crystal	symmetry	system	method	surface formation energy [J m-2]
TaNbP2	Imm2	(100) surface, 10.0 Å film	GGA-PBE	2.43
trigonal HfCu2P2(0001) surface	P-3m1, #164	film thickness 6.1 Å	PET-OMAD-S (machine-learned potential)	0.82